Computed values

Within r²SCAN+rVV10, a neutral Ni vacancy in Ni1 Ti2 (I4/mcm, No. 140) (24-atom simulation cell, Ni-rich chemical potentials) is found to have a formation enthalpy of 2.16 eV.
Within hybrid DFT (HSE06), a neutral Mo vacancy in Fe3 Hf2 Mo1 (R-3m, No. 166) (relative to the pure elements, supercell of 24 atoms) (remark: not the ground state; doubtful: it includes the strain energy of another functional's geometry) is found to have a formation enthalpy of 2.05 eV.
A neutral Mn vacancy in Li2 Mn1 Se4 Zr1 (P2/m, No. 10) (relative to the pure elements, supercell of 32 atoms) was studied in vdW-DF2 (remark: not the ground state; doubtful: it includes the strain energy of another functional's geometry), where its formation enthalpy equals 0.95 eV.
A neutral Zn vacancy in Al3 La2 Zn2 (P21/m, No. 11) (relative to the pure elements, supercell of 28 atoms) was studied in hybrid DFT (HSE06) (remark: doubtful: it includes the strain energy of another functional's geometry), where its formation enthalpy equals 1.60 eV.
Within DFT (r2SCAN), a neutral native In interstitial in Ga1 In3 P1 Sb3 (P1, No. 1) (relative to the pure elements, supercell of 32 atoms) (remark: doubtful) is found to have a formation enthalpy of 2.06 eV.
Within hybrid DFT (HSE06), a neutral Mg vacancy (6-fold site) in Ge3 Mg2 O8 (P63mc, No. 186) (relative to the pure elements, supercell of 26 atoms) (remark: doubtful: it includes the strain energy of another functional's geometry) is found to have a formation enthalpy of 10.73 eV.
Within DFT-PBEsol, a neutral S vacancy (site 7 of 8) in a sheet of SnTiNb2S8 (36-atom cell, from the pure elements) is found to have a formation enthalpy of 1.76 eV.
A neutral Cl vacancy (site 1 of 2) in Cl6 Ir1 Li1 Na2 (R3, No. 146) (relative to the pure elements, supercell of 40 atoms) was studied in hybrid DFT (HSE06) (remark: doubtful: it includes the strain energy of another functional's geometry), where its formation enthalpy equals 2.69 eV.
Neutral antisite Rh on the Ca sublattice in Ca2 P1 Rh3 (R-3m, No. 166) (relative to the pure elements, supercell of 24 atoms) was studied in vdW-DF-C09 (remark: doubtful: it includes the strain energy of another functional's geometry), where its formation enthalpy equals 2.51 eV.
Within PBEsol+D3(BJ), a neutral O vacancy (site 2 of 4) in CSiO4 (P21) (24-atom cell, from the pure elements) (remark: doubtful: it includes the strain energy of another functional's geometry) is found to have a formation enthalpy of 4.55 eV.
Within OFR2, a neutral Cu vacancy (next to 8 Al and 3 Cu) in Al9 Cu4 Ni2 (P-3m1, No. 164) (relative to the pure elements, supercell of 45 atoms) (remark: doubtful: it includes the strain energy of another functional's geometry) is found to have a formation enthalpy of 0.71 eV.
A neutral Ga vacancy in BaGa2O4 (Ama2) (42-atom cell, from the pure elements) was studied in DFT (r2SCAN), where its formation enthalpy equals 8.64 eV.
Within DFT (r2SCAN), a neutral Br vacancy in Br1 Cl1 Li2 (P-4m2, No. 115) (relative to the pure elements, supercell of 32 atoms) is found to have a formation enthalpy of 4.65 eV.
Within MACE-MPA-0 (machine-learned potential), a neutral Mg vacancy (site 1 of 3) in Ir4 Mg3 Zr1 (P4/mmm, No. 123) (relative to the pure elements, supercell of 32 atoms) is found to have a formation enthalpy of 3.48 eV.
Within TPSS, a neutral W vacancy in tungsten trioxide (P-421m, No. 113) (32-atom simulation cell, W-rich chemical potentials) (remark: doubtful: it includes the strain energy of another functional's geometry) is found to have a formation enthalpy of 12.60 eV.
A neutral Cu vacancy (next to 4 Al, 2 Cu and 2 V) in Al2 Cu5 V1 (Pmmm, No. 47) (relative to the pure elements, supercell of 32 atoms) was studied in DFT-PBEsol, where its formation enthalpy equals 0.91 eV.
Neutral antisite As on the C sublattice (next to 6 Nb) in As1 C1 Nb1 Zr1 (P-3m1, No. 164) (relative to the pure elements, supercell of 32 atoms) was studied in MACE-MPA-0 (machine-learned potential), where its formation enthalpy equals 1.07 eV.
A neutral B interstitial in Ca4Ag3Ge (R-3m) (32-atom cell, from the pure elements) was studied in MACE-MPA-0 (machine-learned potential), where its formation enthalpy equals 1.45 eV.
Within DFT-PBEsol, a neutral Ag interstitial in rock-salt InAs (Fm-3m) (32-atom cell, In-rich) is found to have a formation enthalpy of 0.48 eV.
Within PET-OMat-S (machine-learned potential), a neutral S vacancy (next to 2 Mo and 1 V) in a sheet of Mo1 S4 V1 (relative to the pure elements, supercell of 36 atoms) is found to have a formation enthalpy of 2.76 eV.
Within PET-OMat-S+D3(BJ) (machine-learned potential), neutral antisite K on the Rb sublattice in H4 K1 Mg1 Rb1 (I4mm, No. 107) (relative to the pure elements, supercell of 63 atoms) is found to have a formation enthalpy of -0.10 eV.
A neutral interstitial H atom in Pb5 S5 Te1 Zn1 (P1, No. 1) (relative to the pure elements, supercell of 24 atoms) was studied in DFT (r2SCAN), where its formation enthalpy equals 1.06 eV.
Within DFT-PBEsol, a neutral Nb vacancy (next to 4 Mn and 10 Nb) in Mn1 Nb5 (P4/mmm, No. 123) (24-atom simulation cell, Nb-rich chemical potentials) is found to have a formation enthalpy of 3.63 eV.
Within hybrid DFT (HSE06), neutral antisite Ga on the Ti sublattice in Ga5 Ti2 (P4/mbm, No. 127) (42-atom simulation cell, Ga-rich chemical potentials) (remark: doubtful: it includes the strain energy of another functional's geometry) is found to have a formation enthalpy of 0.19 eV.
A neutral Si vacancy (5-fold site) in Mg1 Ni1 Si3 (I4mm, No. 107) (relative to the pure elements, supercell of 25 atoms) was studied in hybrid DFT (HSE06) (remark: doubtful: it includes the strain energy of another functional's geometry), where its formation enthalpy equals 1.15 eV.
A neutral Au vacancy in Au1 Si1 Sr1 (P3m1, No. 156) (relative to the pure elements, supercell of 54 atoms) was studied in vdW-DF3-opt1 (remark: doubtful: it includes the strain energy of another functional's geometry), where its formation enthalpy equals 2.33 eV.
A neutral Te vacancy (next to 1 Cd, 1 Hg and 2 Mg) in Cd2 Hg1 Mg1 Te4 (Pm, No. 6) (relative to the pure elements, supercell of 32 atoms) was studied in DFT-PBEsol, where its formation enthalpy equals 2.08 eV.
A neutral interstitial H atom in Al4 As1 Ga4 P7 (P1, No. 1) (relative to the pure elements, supercell of 32 atoms) was studied in PBEsol+D3 (remark: doubtful: it includes the strain energy of another functional's geometry), where its formation enthalpy equals 1.72 eV.
Within DFT (LDA), a neutral Pb vacancy (site 3 of 3) in I2 O4 Pb3 Te1 (C2, No. 5) (relative to the pure elements, supercell of 30 atoms) (remark: doubtful: it includes the strain energy of another functional's geometry) is found to have a formation enthalpy of 4.12 eV.
Within DFT-PBEsol, a neutral Sr vacancy in Sr2Au3Zn4Al (P-4m2) (30-atom cell, from the pure elements) (remark: doubtful: it relaxed to a cell whose proportions differ from the given one's by over 8%) is found to have a formation enthalpy of 3.08 eV.
Within PET-OMat-S (machine-learned potential), neutral antisite Sn on the S sublattice (site 1 of 3) in Ge1 S3 Se5 Sn3 (P3m1, No. 156) (relative to the pure elements, supercell of 48 atoms) (remark: doubtful: it includes the strain energy of another functional's geometry) is found to have a formation enthalpy of -0.36 eV.
A neutral interstitial H atom in Ge1 Si2 (I41/amd, No. 141) (30-atom simulation cell, Ge-rich chemical potentials) was studied in PET-OMat-S (machine-learned potential), where its formation enthalpy equals 1.27 eV.